compound & case & method & remark & integrated IR absorption intensity per cell, polarised along the surface normal [km/mol] \\
\hline
hydroxylated α-cristobalite SiO$_2$(101) (single silanols, 4.9 OH/nm²) & band of the rock of CH2 bonded to C and Mo (mixed with the rock of CH3 bonded to C; one mode per cell) at the reacting site after the step O-MoCl4* + BEt3 → O-MoEtCl3* + BEt2Cl (earlier: MoCl5 binds at O-H and loses Cl as HCl), simulation cell of 1.6 nm² & rev-vdW-DF2 & not checked against measurements; the product may have lower forms & 0.0 \\